Computed values

crystal, space group, functional, remark, energy of mixing from AlAsO4 and AlPO4 in the I-4 structure [meV/atom]
tetragonal Al4As3PO16, I-4, PBEsol, doubtful: it includes the strain energy of another functional's geometry, 1.855